Computed values

Crystal	Symmetry	Case	Method	Calculated VBM–CBM gap [eV]	experimental value
triclinic As1 Hg2 I2	P-1	-	HSE06+D3(BJ)	2.08	-
SiO2	P6322	+1.12% shear strain between [11-20] and [1-100]	r2SCAN+D4	6.19	unstrained SiO2 (amorphous, fused silica): band gap 9.0 eV (298 K)
hexagonal Ge1 Mg4 Pt2 Sn1	P-6m2	-	HSE12	0.00	-
trigonal Ba1 Si1 Sn1 Sr1 Zn2	P3m1	-	LDA	0.00	-
HfZrPtS6	Cm	on the lattice of HfZrPtSe6	GW (G0W0 from HSE06)	2.48	-
hexagonal Se2 Sn1 Ta1	P-6m2	-2.25% uniaxial strain parallel to [1-100]	r2SCAN	0.00	-
rhombohedral Cd1 Mg1 Te5 Zn3	R3m	-	r2SCAN+rVV10	1.50	-
orthorhombic Mg2 O4 Pd1	Cmmm	-	CAM-B3LYP	6.58	-
orthorhombic Mo2 Si6 W1	C222	-	SCAN	0.15	-
tetragonal Cd1 Hg2 Mg1 S4	I-42m	-	PBE0	2.34	-
tetragonal O2 Te1 Y2	I4/mmm	-	HSE06	1.69	-
face-centered cubic Pt	-	+1% uniaxial strain parallel to [001]	HSE06	0.00	unstrained Pt (Fm-3m): band gap 0 eV (a metal, no gap)
tetragonal Mo5 Ta3	P-4m2	-	r2SCAN	0.00	-
Mg2Ga2S2Se3	P-3m1	-	HSE06+D3	1.66	-
hexagonal N2 Se1 Zr2	P6₃/mmc	at 4 gigapascals	HSE06	1.14	-
NaCuGaBO4	I-4	on the lattice of CuAgGaBO4	r2SCAN	0.64	-